Q: What does r2SCAN meta-GGA give for Sc<sub>2</sub>Pd<sub>6</sub>B (No. 123)?
A: The EFG tensor eigenvalue V<sub>zz</sub> for Sc is 0.54 ×10²¹ V/m², the η<sub>Q</sub>(Sc) is 0.00, the Sc quadrupolar coupling constant C<sub>Q</sub> (absolute value) is 2.85 MHz, the max. NQR freq. (Sc) is 0.610 MHz and the EFG tensor eigenvalue V<sub>zz</sub> for B is -0.01 ×10²¹ V/m².

Task: estimate the r2SCAN meta-GGA result for Sr2Zn4InGe3 (P-4m2).
Answer: EFG tensor eigenvalue V<sub>zz</sub> for Sr 2.59 ×10²¹ V/m², η<sub>Q</sub>(Sr) 0.52, Sr quadrupolar coupling constant C<sub>Q</sub> (absolute value) 19.1 MHz, max. NQR freq. (Sr) 3.12 MHz, EFG tensor eigenvalue V<sub>zz</sub> for In -16.7 ×10²¹ V/m² and η<sub>Q</sub>(In) 0.00

Task: estimate the r²SCAN+rVV10 result for Ca<sub>4</sub>SiBr<sub>4</sub> (No. 12).
Answer: EFG tensor eigenvalue V<sub>zz</sub> for Si 0.76 ×10²¹ V/m² and η<sub>Q</sub>(Si) 0.57

Q: What does r2SCAN meta-GGA give for TmMo<sub>2</sub>O<sub>7</sub>F (No. 13)?
A: The EFG tensor eigenvalue V<sub>zz</sub> for Mo is 11.2 ×10²¹ V/m², the η<sub>Q</sub>(Mo) is 0.86, the Mo quadrupolar coupling constant C<sub>Q</sub> (absolute value) is 5.96 MHz, the max. NQR freq. (Mo) is 1.61 MHz, the EFG tensor eigenvalue V<sub>zz</sub> for F is 2.95 ×10²¹ V/m² and the η<sub>Q</sub>(F) is 0.05.